Simulation summary

Q: What does r2SCAN on r2SCAN+rVV10 geometries give for a C atom (in C12H34N4Zr; bonded to 3 H and C; 5.1 Å above the adsorbate-free surface's top heavy atom) of reacted Zr(NEtMe)4 (turned into C12H34N4Zr (with H2 from the slab, on O)) on OH-terminated amorphous SiO2 (4.1 OH nm⁻²) (coverage 0.69 × 10¹⁴ cm⁻²) (remark: one small patch, and a learned potential made the glass; the surface is metastable, as it has a lower form; other products may be lower)?
A: The Bader charge of C (ground state) is 0.03 e, the Bader charge of C (with the core hole, counting its charge) is -1.12 e and the adsorbate's gain of Bader electrons with the core hole (which overstates the charge transfer) is 0.09.